DFT results

amorphous HfO2 with 6.7 OH/nm², HfCl4 adsorbed on a full inhibitor layer of butylamine (bound by BuNH2 + OH* → C4H10N* + H2O; 4.2 per nm²), less one molecule per cell,, 1.19 nm² surface unit cell
functional: r2SCAN+rVV10
remark: one patch of a glass that a learned potential made
nearest-neighbor distance from the molecule's Cl to surface Hf: 3.07 Å
nearest-neighbor distance from the molecule's Hf to surface O: 2.08 Å
Δz of the precursor's Hf from the undisturbed layer's top heavy atom, positive above it: -3.3 Å
Q_Bader(adsorbate): -0.17 e

single-layer CuInP2S6 with the CuInP2S6 structure, at -2% biaxial strain, uniform polarization reversal at fixed lattice, starting with the dipole pointing up, s is the path length over all atoms
functional: r2SCAN+rVV10
remark: not checked against measurements
electrostatic potential step ΔV at path length s = 0.24 Å (upper minus lower vacuum): 0.42 V
electrostatic potential step ΔV at path length s = 0.48 Å (upper minus lower vacuum): 0.35 V
electrostatic potential step ΔV at path length s = 0.71 Å (upper minus lower vacuum): 0.27 V
electrostatic potential step ΔV at path length s = 0.95 Å (upper minus lower vacuum): 0.18 V
electrostatic potential step ΔV at path length s = 1.17 Å (upper minus lower vacuum): 0.09 V
electrostatic potential step ΔV at path length s = 1.43 Å (upper minus lower vacuum): 0.00 V

CH3CH2CH2* → CH3CHCH2* + H* on Ni/Si-terminated NiSi(111)
functional: harmonic transition-state theory on RPBE//rev-vdW-DF2
remark: the barrier may be too low, as DFT didn't follow the whole path
log10(kf/s⁻¹) at 200 °C: -2.8
log10(kf/s⁻¹) at 300 °C: -0.1
log10(kf/s⁻¹) at 400 °C: 1.8
log10 kb (s⁻¹ per site, unit coverages) at 300 °C: 0.5

free-standing (110) slab of tetragonal (P42/nmc) ZrO2 with 4 cation layers, clean slab with symmetry constraints, indexed to a 3.6 × 3.6 × 5.2 Å bulk cell
functional: r2SCAN+rVV10
remark: not checked against measurements; keeps its phase only while its symmetry is held
E_surf (mean of both faces): 2.35 J m⁻²
energy difference E − Em (m: bulk monoclinic P21/c phase): 1033.0 meV per cation
excess energy over the most stable geometry identified for the same slab: 299 meV per cation
absolute vacuum-level difference between the two surfaces: 0.00 eV

reaction 8 NiSi2(s) + Ni(PF3)4(g) → 9 NiSi(s) + 4 SiP(s) + 3 SiF4(g)
functional: rev-vdW-DF2
remark: this method missed its lab check, putting depositions too far uphill
E_elec(products) − E_elec(reactants): -10.32 eV
reaction free energy at 200 °C with each gas at 1 bar: -11.52 eV
reaction free energy at 300 °C with each gas at 1 bar: -11.74 eV
reaction free energy at 400 °C with each gas at 1 bar: -11.96 eV

substitutional Cl on the O site in amorphous In-Ga-O (In:Ga = 3:1), averaged across sites, EF at the CBM, relative to half the Cl2 and half the O2 energies
functional: HSE06
remark: a learned potential made the glass; not checked against measurements; some sites trap no further electrons
defect formation energy, q = +1: 2.06 eV

SiH2N(CH3)2 adsorbate on the silicon-terminated (112) face of tetragonal-phase WSi2
functional: rev-vdW-DF2
remark: this method missed its lab check
formation energy referenced to gas-phase CH4, NH3, SiH4 and H2: -0.20 eV

an interstitial O2 molecule in amorphous InGaZnO4 of low density (5.53 g/cm³), at a site beside a void where it rests at charge 0 as a triplet O2 molecule, with O bonded to no metal, and O bonded to no metal
functional: HISS
remark: a learned potential made the glass; not checked against measurements, and a related check on crystals missed; one site in one model; includes a lasting rearrangement of the glass
trap depth Ec − Et (0/2-): 0.78 eV
trap depth Ec − Et (-/2-): 0.50 eV

In-Ga-Zn oxide (amorphous, 1:1:2 metal atomic ratio), H atom (of a hydroxyl; nearest O at 0.981 and 1.90 Å; its O has Ga at 1.95 Å (which has 4 O), Zn at 2.01 Å (4 O), In at 2.35 Å (5 O)) at interstitial H (charge +1; as a hydroxyl; nearest metals Ga at 2.5 Å, Zn at 2.6 Å, Zn at 2.6 Å, Ga at 2.7 Å and In at 2.7 Å)
functional: LAK on r2SCAN geometries
remark: such values missed their lab check, which had only other elements; a learned potential made the glass
²H quadrupole coupling C_Q (eQV_zz/h): 0.242 MHz
asymmetry parameter of the nuclear quadrupole interaction: 0.04

gas-phase ion-pair formation e⁻ + MeNHNH2 → CH3NHNH⁺ + H⁻ + e⁻, parent molecule: methylhydrazine
functional: PBE0-D3(BJ)//ωB97X-D3(BJ)
remark: not checked against measurements
thermochemical threshold at 0 K: 9.77 eV

wurtzite BeO [P63mc], vanadium (V, which isn't a vacancy) on Be's site
functional: HSE06
r_min(V–O), charge state q = 0: 1.93 Å
displacement of V from the lattice site in charge state 0: 0.23 Å
r_min(V–O), charge state q = -2: 1.97 Å
displacement of V from the lattice site in charge state -2: 0.16 Å
r_min(V–O), charge state q = -3: 1.97 Å
displacement of V from the lattice site in charge state -3: 0.19 Å

the aqueous cleavage of the Al-O bond of Al(OH)2(H2O)-OSi(OH)3 (a cluster model of a silicate of Al) by acetic acid, 3 further explicit waters, etchant at 1 mol/L, a path on which the metal first binds the new group
functional: ωB97M-V/SMD//B3LYP-D4
remark: this method missed its lab check; the metal has fewer neighbors than in many solids, so may react far more easily than its film; the metal may hold too few waters; ωB97M-V's barriers on metals are below measured ones; forms with a further bridge, which can be much lower, were left out
ΔG‡ at 25 °C (maximum rise in G from the reactants or any prior on- or off-path minimum): 43.2 kJ mol⁻¹
log10 of the per-bond transition state theory rate in s⁻¹ at 25 °C in 1 M etchant: 5.2

an isolated pair of neutral Nb and W atoms, lowest electronic state found, classical scattering by the repulsive part of the potential, by centre-of-mass energy
functional: scalar-relativistic CCSD(T)
remark: not checked against measurements
momentum-transfer cross section at 100 eV: 4.64 Å²
momentum-transfer cross section at 300 eV: 3.18 Å²
momentum-transfer cross section at 1000 eV: 1.89 Å²
momentum-transfer cross section at 3000 eV: 1.06 Å²

Ru(cod)(CO)2 adsorbed on Ru(0001), cod: 1,5-cyclooctadiene
functional: rev-vdW-DF2
remark: this method missed its lab check
formation energy referenced to solid Ru and gas-phase CH4, H2O and H2: 8.62 eV

α-Al2O3 [R-3c], Mg on Al's site, charge -1, no free-carrier scattering, 1e20 defects/cm³
functional: HSE06 (partly with r2SCAN force constants) + T-matrix and Boltzmann transport
remark: the same calculation in r2SCAN missed its lab check on dopants that give free carriers; the defect's scattering is probably a little low
κ_lat perpendicular to c at 300 K: 35.4 W/(m·K)
lattice thermal conductivity along the c axis at 300 K: 37.1 W/(m·K)

NH2/NH3-terminated AlN(0001) (75%/25% of top-layer Al sites) after N-H* + MoO2Cl2 → N-MoO2Cl* + HCl, reaction MoO2Cl* + H2 → MoHOCl(OH)*, 1.00 nm² surface unit cell
functional: r2SCAN+rVV10
remark: the polar slab has an unscreened field; the precursor's own reaction is doubtful; the reference surface relaxed to a lower form
transition-state Bader charge of the reacting Mo atom: 2.39 e
transition-state Bader charge of the reacting O atom: -1.07 e

intralayer Ni interstitial in free-standing monolayer InSe
functional: dielectric-dependent range-separated hybrid r2SCAN
most positive stable charge state: 1 e
lowest stable charge state: 0.00 e

pair of neutral Cl and Zr atoms in vacuum, lowest-energy state found, classical scattering from the repulsive branch, Zr incident on Cl at rest, as a function of laboratory energy
functional: scalar-relativistic r2SCAN
remark: not checked against measurements
Sn(E = 357 eV): 586 eV Å²
Sn(E = 1072 eV): 1060 eV Å²
Sn(E = 3573 eV): 1720 eV Å²
Sn(E = 10720 eV): 2480 eV Å²

Ni4/Ta(110), most stable cluster geometry obtained, surface reaction not included
functional: r2SCAN+rVV10
remark: this method missed its lab check
Eb = [n E_adatom/slab − E_cluster/slab − (n − 1) E_slab]/n: 0.08 eV
adatom detachment energy (one atom, final state an isolated adatom): 0.11 eV
formation energy per metal atom (reference: bulk metal): -0.19 eV
binding energy per atom relative to free atoms (positive = bound): 5.04 eV
fragmentation energy into adsorbed clusters of 2 and 2 atoms: 0.18 eV

wurtzite GaN, nitrogen-site antimony, total magnetic moment 1 μB for q = +1 and 0 μB for q = 0
functional: HSE06
remark: such energies were too low in their lab check
vertical optical emission energy, conduction band to defect, charge +1 before capture: 1.73 eV
vertical excitation energy from the defect level to the CBM, initial charge state 0: 2.72 eV
vertical PL energy, valence band hole captured by the defect at q = 0: 0.49 eV
Franck-Condon photoionization energy for hole release from charge +1: 1.48 eV

O2* → 2 O* on Al/Sc-terminated Al3Sc(111)
functional: r2SCAN+rVV10//rev-vdW-DF2
remark: not checked against measurements
ΔrE for separately adsorbed species: -5.88 eV

anatase O2Ti [I41/amd], defect pair of titanium-site yttrium and hydrogen in an interstitial position, charge 0, atom: O with 2 Ti at 1.91 to 1.92 Å and 1 Y at 2.24 Å, 2.2 Å from the defect
functional: r²SCAN
net Bader charge on O in the ground state: -1.19 e
defect-induced change in the Bader charge on oxygen: -0.03 e

transition state of the gas-phase reaction Mo(MeCp)(CO)2(NO) + Si(OH)4 → Mo(OSi(OH)3)(CO)2(NO) + MeCpH, singlet path; second reactant: a molecular model of a silanol, in a model with no Si-H; surface modeled: silica; MeCpH: 1-methylcyclopentadiene
functional: ωB97X-D3(BJ)
remark: another of the model's groups binds in the highest saddle, which may lie too low
length of the forming H–C bond: 1.41 Å
MBO(H···C) for the bond being formed: 0.47

aniline adsorbed on Si(100)-(2×1), with one OH and one H on each dimer, and every OH on the same side of the row, intact molecule, surface coverage 0.85 nm^-2
functional: r2SCAN+rVV10
remark: not checked against measurements
binding energy to the surface (negative if bound): -0.77 eV

AlPt [P213], isolated [100] nanowire with a diameter of 1.58 nm, made, 66 atoms per unit cell, composition Al33Pt33, T = 300 K, transport along the wire axis
functional: PBEsol on rescaled r2SCAN geometries
remark: not checked against measurements; the k-mesh may miscount a channel
Sharvin conductance at a Fermi-level offset of -0.2 eV: 4.45 G₀
Sharvin conductance at a Fermi-level offset of -0.1 eV: 4.39 G₀
Sharvin conductance at a Fermi-level offset of +0.1 eV: 3.20 G₀
Sharvin conductance at a Fermi-level offset of +0.2 eV: 4.28 G₀

monoclinic (P21/c) ZrO2 with Y on 12.5% of the cation sites and F on 6.25% of the anion sites, stress-free, one quasi-random Zr28Y4O60F4 cell
functional: r2SCAN+rVV10
remark: not checked against measurements
shortest edge length of the pseudo-cubic unit cell: 5.194 Å
pseudocubic lattice parameter bpc, with apc ≤ bpc ≤ cpc: 5.240 Å
length of the longest pseudocubic cell edge: 5.349 Å

antipolar orthorhombic Pbca Hf0.5Zr0.5O2 with a germanium cation fraction of 6.25%, Hf15Zr15Ge2O64 SQS supercell, one configuration, matched to the polar phase's (001) plane at -3% biaxial strain, own lowest-energy orientation
functional: PBEsol
remark: not checked against measurements
calculated bandgap energy (counting any defect levels): 3.33 eV

beta-N4Si3, silicon on the nitrogen site, charge +2, spin 1/2, on the N site with 3 Si at a mean 1.73 Å, about C1 symmetry, nucleus: Si with 4 N at 1.71 to 1.87 Å, 2.91 Å from the atom with the most spin
functional: PBEsol on HSE06 geometries
remark: the isotropic part lacks core polarization
Si-29 contact hyperfine constant: -12.8 MHz
anisotropic ²⁹Si hyperfine constant b (A∥ = a + 2b): -1.02 MHz

Ge(100)-p(2×2) (clean, buckled dimers), Cl atom (bonded to Hf; one of 3 alike) of intact adsorbed HfCl4, 0.78 nm⁻² coverage
functional: r2SCAN on r2SCAN+rVV10 geometries
Cl Bader charge (ground state): -0.66 e
net Bader charge of the core-ionized chlorine atom, core-hole charge included: 0.02 e
adsorbate Bader electron gain in the core-hole state (overstates charge transfer): 0.22
max–min spread in initial-state Cl 2p3/2 chemical shifts among like atoms: 0.18 eV

ZrSiO4 [I41/amd], vacancy of Zr, charge +1, spin 1/2, about C1 symmetry, nucleus: O with 1 Si at 1.63 Å and 2 Zr at 2.11 to 2.32 Å, 2.77 Å from the atom with the most spin
functional: HSE06
remark: the state is in doubt; the sign means little, as η is near 1
oxygen-17 quadrupole coupling constant (QCC): 2.84 MHz
nuclear quadrupole coupling asymmetry η: 0.90

an O vacancy holding one H in amorphous In-Zn oxide (In:Zn = 5:1), mean over sites
functional: HSE06 (relaxed in HSE06)
remark: a learned potential made the glass; not checked against measurements; in r2SCAN it would probably ionise first at some sites
lowest saddle-point energy relative to the metal-bound H state for a single hop to a hydroxyl, q = +1: 1.15 eV

amorphous form of AlOF, reaction Al* + 3 F* + HBr(g) → Al vacancy + AlF2Br(g) + HF(g) at a top Al atom (originally bonded to 4 F and 2 O), with surface reconstruction, 1.39 nm² surface cell
functional: RPBE//r2SCAN+rVV10
remark: r2SCAN+rVV10 missed its lab check on which materials etch; one site of one small amorphous model
overall reaction energy, normalised to the number of atoms removed: 3.23 eV